Task: estimate the r2SCAN result for a neutral Zr-site vacancy (V_Zr) in ZrNbRu2 [Fm-3m, No. 225] (32 atoms/cell).
Answer: DOS near E_F (about ±0.4 eV) 0.657 states/eV per atom

Task: estimate the r2SCAN result for a neutral La vacancy in La2Au3GaAl4 [P-4m2] (30-atom cell, from the pure elements).
Answer: defect formation energy 4.36 eV